Computed values

An O atom (bonded to 2 Ga and 1 Zn; 2.83 Å from the defect) at an O vacancy holding two H (charge +2; as one H on metal and a hydroxyl; the missing O was bonded to 1 In, 1 Ga and 1 Zn; nearest metals Ga at 1.8 Å, In at 2.4 Å, Zn at 2.5 Å, Zn at 3.0 Å and Ga at 3.6 Å) in amorphous InGaZnO<sub>4</sub> (a-InGaZnO<sub>4</sub>) was studied in r2SCAN (remark: such values missed their lab check; a learned potential made the glass), where its ¹⁷O quadrupole coupling constant (C_Q) equals 4.81 MHz and its quadrupole asymmetry parameter η equals 0.57.